Within DFT (r2SCAN), LuMnGa (space group Amm2, #38) is found to have a formation energy of -0.5 eV per atom. Within DFT (r2SCAN), Cu$_7$Mn$_2$O$_8$ (space group C2/m, #12) is found to have a formation energy of -1.0 eV per atom. YMnC (space group P4$_2$/nnm, #134) was studied in DFT (r2SCAN), where its calculated band gap equals 0.0 eV. Sm3Bi5 (space group I4/mmm) was studied in DFT (PBEsol), where its energy to lift an f electron into the empty bands, in the Hubbard-I limit equals 6.1 eV. TlAgCdSe$_2$ (space group P2/m, #10) was studied in PBEsol, at 300 K with vibrations, where its volume at 300 K with vibrations by PBEsol equals 26.37 Å³ per atom. Within r2SCANh, defect chalcopyrite CdAl$_2$S$_4$ (space group I$\bar{4}$, #82) is found to have a net magnetic moment of 0.0 μB per atom. CsAgMg$_2$Te$_3$ (space group Ama2, #40) was studied in r2SCAN+rVV10, where its density equals 4.49 g/cm³ and its cohesive energy equals 3.03 eV/atom. LaBe$_3$As$_3$ (space group P$\bar{3}$1m, #162) was studied in DFT (r2SCAN), where its net magnetic moment equals 0.0 μB per atom.